When CsKBrI [P4mm] (biaxially strained by -1% in the (100) plane) is calculated with PBEsol, the lowest optical phonon frequency at Γ (imaginary shown as negative) is 22.66 cm-1, the mean high-frequency relative permittivity is 2.747 and the static refractive index n(0) averaged over directions is 1.657. When Zr3MoTi4Si8 [Pmm2] is calculated with MACE-MPA-0 (machine-learned potential), the lowest optical phonon frequency at Γ (imaginary shown as negative) is -67.58 cm-1. We ran PBE+D3(BJ) on InGaSe2 [R3m] and found that its lowest optical phonon frequency at Γ (imaginary shown as negative) is 46.32 cm-1. When As3SbSeTe5 [Cm] is calculated with PET-OMat-S (machine-learned potential), the lowest optical phonon frequency at Γ (imaginary shown as negative) is -35.19 cm-1. When hexagonal cadmium(II) sulfide (uniaxially strained by +3% along [11-20]) is calculated with MACE-MPA-0+D3(BJ) (machine-learned potential), the lowest optical phonon frequency at Γ (imaginary shown as negative) is 36.97 cm-1. When NaFeMnO4 [Imma] is calculated with PET-OMat-S (machine-learned potential) (remark: not the ground state), the lowest optical phonon frequency at Γ (imaginary shown as negative) is 148.3 cm-1. We ran PBE on SnGeS2 [R-3m] and found that its lowest optical phonon frequency at Γ (imaginary shown as negative) is -90.72 cm-1. We ran PBE on Al5GaP6 [P31m] (-1.6% biaxial strain in the (0001) plane) and found that its lowest optical phonon frequency at Γ (imaginary shown as negative) is 96.19 cm-1.